Calculated properties

Within DFT-HSE06, Rh2Pt4In7Sn intermetallic in Pm (+1.6% uniaxial deformation along [100], cell otherwise fixed) is found to have an average DOS within approximately ±0.4 eV of the Fermi level of 0.410 states/eV per atom.
Within PBEsol+DMFT, MnCo4Al5 in P4/mmm (-0.75% uniaxial strain along [100]) is found to have a largest long-lived d-shell local moment in the paramagnetic state of 1.977 μB and a largest instantaneous d-shell magnetic moment of 2.580 μB.
Within DFT-r2SCAN, Al6PSb5 in Pmmm (remark: doubtful: it includes the strain energy of another functional's geometry) is found to have a heat of formation of 0.28 eV/atom.
Within HSEsol+SOC, the hafnium platinum nickel germanide Hf3Pt2NiGe3 in P3m1 is found to have a calculated minimum vertical band gap of 1.643 eV and a harmonic average of the effective mass of holes over crystal directions of 0.410 m0.
Within MACE-MPA-0 (machine-learned potential), LiLa2AgO2Se2 in P-4m2 is found to have a mean atomic volume of 19.6 Å3/atom.
FeAuPdMn intermetallic in I-4m2 was studied in DFT-PBEsol, where its calculated band-gap energy equals 0.00 eV.
Within SCAN+rVV10, Pt2Zn intermetallic in Fd-3m is found to have a mean atomic volume of 16.0 Å3/atom.
Within EAM (force field), CoNiCu intermetallic in P4/nmm is found to have an elastic stiffness constant C44 of 99.84 GPa, a polycrystalline Poisson's ratio ν (Hill average) of 0.302, an aggregate compressional wave velocity V_P of 5.166 km s⁻¹, a transverse acoustic velocity v_T in polycrystalline form of 2.753 km s⁻¹ and a Debye temperature from elastic wave velocities of 408.0 K.
Br4GeK2 in I4/mmm was studied in DFT-r2SCAN, where its mean atomic volume equals 35.4 Å3/atom.
Within PET-OMat-S (machine-learned potential), Ti2Ta2CoAl7 intermetallic in Imm2 is found to have a heat of formation of -0.33 eV/atom.
FePdS2 in P-6m2 was studied in DFT-r2SCAN, where its mean atomic volume equals 16.0 Å3/atom.
Within DFT-r2SCAN, ordered Cs0.5K2.5P in P3m1 (with the lattice vectors of RbK5P2) (remark: doubtful) is found to have a harmonic average of the effective mass of holes over crystal directions of 2.072 m0.
Within DFT (LDA), V5Ru2Fe intermetallic in I4/mmm is found to have a calculated band-gap energy of 0.00 eV.
Within SevenNet-l3i5 (machine-learned potential), the yttrium indium nitride Y3InN in Pm-3m is found to have an incompressibility of 80 GPa.
the silver thallium iron sulfide Ag2TlFeS4 in I-4 was studied in PBEsol+SOC, where its net spin moment equals 0.54 μ_B/atom.
Ru5Pt4 intermetallic in I4/mmm (uniaxial [110] strain of +3%) was studied in DFT-PBEsol, where its mean atomic volume equals 14.2 Å3/atom.